DFT results

Calculations on ZrTaC2 in P4/mmm with LDA yield a density of states at the Fermi level of 0.280 states/eV per atom, a mean Fermi velocity of 7.566 10⁵ m/s, a shear modulus (Hill average) of 217.5 GPa, a Young's modulus (Hill average) of 526.8 GPa, an elastic constant C11 of 574.8 GPa and an elastic constant C12 of 213.1 GPa. Calculations on L12 Pt3In (+0.8% biaxial strain in the (111) plane) with PBE yield a density of states at the Fermi level of 0.867 states/eV per atom, a mean Fermi velocity of 3.700 10⁵ m/s, an energy relative to the unstrained cell of 2.076 meV/atom and a mean in-plane stress, positive in tension of 2.433 GPa. Calculations on delta-titanium mononitride (at 12 GPa) with LDA yield a density of states at the Fermi level of 0.377 states/eV per atom and a mean Fermi velocity of 7.786 10⁵ m/s. With PBE, we obtain for Sc2Zn2CP2 in P-6m2, No. 187 a density of states at the Fermi level of 0.197 states/eV per atom. Calculations on Nb3CrN4 in Imm2, No. 44 (-1.5% biaxial strain in the (010) plane, other dimensions held) with RPBE yield a density of states at the Fermi level of 0.347 states/eV per atom. Calculations on Mg3Ag in P63/mmc with revPBE (remark: doubtful: the k-mesh, or the interpolation on it, may be too coarse) yield a density of states at the Fermi level of 0.270 states/eV per atom. Calculations on SnSi3 in R3m (on the lattice of GeSi3) with PBEsol yield a density of states at the Fermi level of 0.079 states/eV per atom. With PBE, we obtain for MgPd2In in Fm-3m a density of states at the Fermi level of 0.387 states/eV per atom and a mean Fermi velocity of 9.478 10⁵ m/s. Calculations on NiSi (nickel monosilicide) in Pmmn, No. 59 with PBE yield a density of states at the Fermi level of 0.267 states/eV per atom and a mean Fermi velocity of 5.749 10⁵ m/s. With RPBE, we obtain for TiInN2 in P4/mmm a density of states at the Fermi level of 0.482 states/eV per atom, a mean Fermi velocity of 4.185 10⁵ m/s, a shear modulus (Hill average) of 90.72 GPa, a Young's modulus (Hill average) of 232.8 GPa, an elastic constant C11 of 355.0 GPa and an elastic constant C12 of 91.41 GPa. With revTPSS, we obtain for Ni2Cu2InGa in P-6m2, No. 187 a density of states at the Fermi level of 0.492 states/eV per atom. With PBEsol, we obtain for Ta2MoHg in Fm-3m, No. 225 (remark: doubtful) a density of states at the Fermi level of 0.259 states/eV per atom and a mean Fermi velocity of 2.418 10⁵ m/s. With PBEsol, we obtain for ordered HgTe0.5S0.5 in R-3m, No. 166 a density of states at the Fermi level of 0.553 states/eV per atom. With PBE, we obtain for Sr2ZrRuO6 in P4/mmm, No. 123 a density of states at the Fermi level of 0.264 states/eV per atom, a spin polarisation near the Fermi level of -80.78 %, a shear modulus (Hill average) of 83.36 GPa, a Young's modulus (Hill average) of 212.7 GPa, an elastic constant C11 of 309.3 GPa and an elastic constant C12 of 75.52 GPa. Calculations on ZrHfCu2 in Pmma with PBE (remark: doubtful: the k-mesh, or the interpolation on it, may be too coarse) yield a density of states at the Fermi level of 0.958 states/eV per atom. Calculations on γ-TiCu with PBE yield a density of states at the Fermi level of 0.617 states/eV per atom and a mean Fermi velocity of 3.895 10⁵ m/s. Calculations on Ga2NP in P3m1, No. 156 (+3% biaxial strain in the (0001) plane) with r²SCAN+rVV10 yield a density of states at the Fermi level of 0.061 states/eV per atom. With LAK, we obtain for MnPdPtNi in Pmmm, No. 47 (at 16 GPa) a density of states at the Fermi level of 0.429 states/eV per atom, a mean Fermi velocity of 5.164 10⁵ m/s, a spin polarisation near the Fermi level of -18.14 % and a largest spin moment on one atom of 3.889 μB. With PBEsol, we obtain for Ta4C3N in Fmm2, No. 42 a density of states at the Fermi level of 0.619 states/eV per atom. Calculations on BaRbFe4As4 in Cmmm, No. 65 (spins ferromagnetic) with r²SCAN yield a density of states at the Fermi level of 0.604 states/eV per atom, a spin polarisation near the Fermi level of 17.41 % and a largest spin moment on one atom of 2.252 μB. With LAK, we obtain for MnWSb2 in P-3m1, No. 164 (remark: doubtful: the k-mesh, or the interpolation on it, may be too coarse) a density of states at the Fermi level of 0.349 states/eV per atom, a mean Fermi velocity of 6.517 10⁵ m/s and a spin polarisation near the Fermi level of 7.98 %. Calculations on WSiC2 in P3m1, No. 156 (-1.2% biaxial strain in the (0001) plane) with r²SCAN yield a density of states at the Fermi level of 0.272 states/eV per atom and a mean Fermi velocity of 4.688 10⁵ m/s. Calculations on CuNdO2 in I4_1/amd, No. 141 (on the lattice of NaNdO2) with PBE yield a density of states at the Fermi level of 0.421 states/eV per atom, a spin polarisation near the Fermi level of 89.28 % and a largest spin moment on one atom of 2.836 μB. With r²SCAN, we obtain for MoP (molybdenum phosphide) in P6_3/mmc, No. 194 (+3% uniaxial strain along [1-100]) (remark: doubtful) a density of states at the Fermi level of 0.454 states/eV per atom. Calculations on an ultrathin sheet of MnSiS3 with PBE yield a density of states at the Fermi level of 0.413 states/eV per atom, a spin polarisation near the Fermi level of -43.45 % and a largest spin moment on one atom of 2.423 μB. With PBEsol, we obtain for CoPd3Si4 in Pm, No. 6 (+2.4% biaxial strain in the (001) plane) a density of states at the Fermi level of 0.272 states/eV per atom, an energy relative to the unstrained cell of 12.18 meV/atom and a mean in-plane stress, positive in tension of 5.819 GPa. Calculations on CdAuP3 in C2/m, No. 12 (-3% biaxial strain in the (010) plane) with PBEsol yield a density of states at the Fermi level of 0.231 states/eV per atom, an energy relative to the unstrained cell of 12.85 meV/atom and a mean in-plane stress, positive in tension of -3.488 GPa. Calculations on SrGa2 in P6/mmm with r²SCAN yield a density of states at the Fermi level of 0.380 states/eV per atom and a mean Fermi velocity of 6.210 10⁵ m/s. With rSCAN, we obtain for TiNbSe4 in Cmmm, No. 65 a density of states at the Fermi level of 0.512 states/eV per atom. Calculations on body-centered cubic platinum with PBE yield a density of states at the Fermi level of 1.037 states/eV per atom and a mean Fermi velocity of 6.579 10⁵ m/s. With r²SCAN, we obtain for Zr2P2S in P6_3/mmc, No. 194 a density of states at the Fermi level of 0.044 states/eV per atom. With LDA, we obtain for CuCoPtNi in Pmmm, No. 47 (+1.5% biaxial strain in the (100) plane, other dimensions held) a density of states at the Fermi level of 1.487 states/eV per atom, a mean Fermi velocity of 2.381 10⁵ m/s, a spin polarisation near the Fermi level of -64.44 %, a largest spin moment on one atom of 1.713 μB, an energy relative to the unstrained cell of 7.957 meV/atom and a mean in-plane stress, positive in tension of 6.980 GPa.